Calculated properties

Q: What does PBE give for AlSbO4 (space group Pnc2, orthorhombic)?
A: The volume is 10.4 Å³ per atom.